DFT results

formula & symmetry & theory & density [g/cm³] & cohesive energy [eV/atom] & states at Fermi level [per eV per atom] \\
\hline
MgZr$_2$In$_7$ & P4/mmm, tetragonal & r2SCAN meta-GGA & 7.48 & 3.24 & 0.43 \\